[ωB97M-V/SMD//B3LYP-D4] TS-2 of aqueous OH⁻ attack cleaving the Ge–Ge bond in GeH2(GeH3)-GeH3, a germanium cluster model, 4 further explicit waters, etchant at 1 mol/L, direct path with no adduct; at this point: H transfer: partial charge on the central Ge from IAO population analysis = 0.67 e, leaving Ge atom charge (IAO) = -0.04 e